DFT results

Calculations on Mo6TaTi2 (010) [C2/m] (slab thickness = 19.8 Å) with GGA-PBEsol yield a surface energy of 3.0 J/m2.
Calculations on MgZn2-type Ag2K (10-10) (slab thickness = 14.9 Å) with PET-MAD-S 1.6 (machine-learned potential) yield a surface energy of 0.3 J/m2.